- gaseous TiCl3(hmds), name: (bis(trimethylsilyl)amido)trichlorotitanium: ωB97X-D3(BJ) Ti partial atomic charge (Hirshfeld) 0.44 e, lowest Cl Hirshfeld atomic charge -0.16 e, most positive stockholder (Hirshfeld) charge of any Cl atom -0.12 e, HPA charge on N(SiMe₃)₂ -0.01 e
- a-InGaO (In:Ga = 1:5), Ga atom (with a share of the trapped electrons; neighbours O at 1.89, 1.91 and 1.92 Å; nearest metal Ga at 2.44 Å; 4.76 Å from the defect) at interstitial H (charge -1; as a hydroxyl; nearest metals Ga at 2.2 Å, In at 2.6 Å, Ga at 2.8 Å, Ga at 2.8 Å and Ga at 3.1 Å): r²SCAN ΔSCF (remark: not checked against measurements; a learned potential made the glass; metals trap two of the electrons, and in HSE06 such forms are almost never as stable as charge +1; includes a lasting rearrangement of the glass; without the cell's charged background, about 0.2 eV higher per unit of positive charge) Ga 2p XPS binding energy shift vs. the mean over Ga atoms in the defect-free film -0.80 eV
- gas-phase ligand exchange between GeCl$_{2}$(CH$_{3}$)$_{2}$ and Al(CH$_{3}$)$_{3}$ to form GeCl(CH$_{3}$)$_{3}$ and Al(CH$_{3}$)$_{2}$Cl: r²SCAN-D4//ωB97X-D3(BJ) (remark: not checked against measurements) enthalpy of the singlet transition state relative to the separated reactants at 298 K 50.6 kJ/mol
- clean C54-TiSi$_{2}$(001), surface Si atom (bonded to 2 Si and 4 Ti, and to Si of the adsorbate; 0.1 Å below the adsorbate-free surface's top heavy atom; one of 2 alike) beside reacted SiCl2 (split into Si (on Si and Ti) and 2 × Cl (on Ti)), 0.64 nm⁻² coverage: r²SCAN+rVV10 (remark: the thin slab distorts; the surface is metastable, as it has a lower form; other products may be lower) d$_{min}$(Si–Si) 2.49 Å, longest Si–Si bond 2.59 Å, length of the shortest silicon–titanium bond 2.54 Å, largest bonded Si–Ti distance 2.79 Å, silicon–silicon bond length to the adsorbed species 2.30 Å